{"compound": "Cr3Ti3O8", "space_group": "No. 166", "method": "r2SCAN meta-GGA", "total magnetic moment per atom [μB/atom]": 0.6}
{"compound": "Ba2PdH4", "space_group": "No. 156", "method": "r²SCANh", "total magnetic moment per atom [μB/atom]": 0.0}
{"compound": "TaSe2", "space_group": "Pnma", "method": "DFT (PBE)", "total magnetic moment per atom [μB/atom]": 0.0}
{"compound": "caesium chromate", "space_group": "No. 11", "method": "r2SCAN meta-GGA", "total magnetic moment per atom [μB/atom]": 0.0}
{"compound": "TlSe-type thallium indium disulfide", "space_group": "No. 140", "method": "HSE06 hybrid DFT", "total magnetic moment per atom [μB/atom]": 0.0}
{"compound": "LiFeF4", "space_group": "P-1", "method": "r2SCAN meta-GGA", "total magnetic moment per atom [μB/atom]": 0.0}
{"compound": "Rb2AgVS4", "space_group": "No. 70", "method": "r2SCAN meta-GGA", "total magnetic moment per atom [μB/atom]": 0.0}
{"compound": "AcTcO3", "space_group": "No. 167", "method": "r2SCAN meta-GGA", "total magnetic moment per atom [μB/atom]": 0.4}
{"compound": "ZrPO4", "space_group": "No. 141", "method": "r2SCAN meta-GGA", "total magnetic moment per atom [μB/atom]": 0.0}
{"compound": "Mg2Pt3Al", "space_group": "No. 123", "method": "DFT (PBE)", "total magnetic moment per atom [μB/atom]": 0.0}
{"compound": "Nb6Ni16Si7", "space_group": "No. 225", "method": "r2SCAN meta-GGA", "total magnetic moment per atom [μB/atom]": 0.0}
{"compound": "ZrAl", "space_group": "No. 166", "method": "r2SCAN meta-GGA", "total magnetic moment per atom [μB/atom]": 0.0}
{"compound": "(SF2)(CSOF4)", "space_group": "No. 1", "method": "r²SCAN+D4", "total magnetic moment per atom [μB/atom]": 0.0}
{"compound": "SrPb", "space_group": "P4/mmm", "method": "DFT (PBE)", "total magnetic moment per atom [μB/atom]": 0.0}
{"compound": "SrGeOsO5", "space_group": "No. 15", "method": "r2SCAN meta-GGA", "total magnetic moment per atom [μB/atom]": 0.0}
{"compound": "MnGe(BO3)2", "space_group": "No. 148", "method": "r²SCAN+U", "total magnetic moment per atom [μB/atom]": 0.0}
{"compound": "Tl2Ag2ZrS4", "space_group": "No. 21", "method": "r²SCAN+rVV10", "total magnetic moment per atom [μB/atom]": 0.0}
{"compound": "SrMnRuAs2", "space_group": "No. 129", "method": "r2SCAN meta-GGA", "total magnetic moment per atom [μB/atom]": 0.0}
{"compound": "LuCuTe2", "space_group": "No. 186", "method": "r2SCAN meta-GGA", "total magnetic moment per atom [μB/atom]": 0.0}
{"compound": "silver orthovanadate", "space_group": "No. 121", "method": "r²SCAN+rVV10", "total magnetic moment per atom [μB/atom]": 0.0}
{"compound": "NbSiSb", "space_group": "No. 129", "method": "r2SCAN meta-GGA", "total magnetic moment per atom [μB/atom]": 0.0}
{"compound": "Re2Be3B", "space_group": "No. 194", "method": "DFT (PBE)", "total magnetic moment per atom [μB/atom]": 0.0}
{"compound": "HgMnF4", "space_group": "No. 109", "method": "r2SCAN meta-GGA", "total magnetic moment per atom [μB/atom]": 0.0}
{"compound": "Na2MgC4", "space_group": "No. 119", "method": "r2SCAN meta-GGA", "total magnetic moment per atom [μB/atom]": 0.0}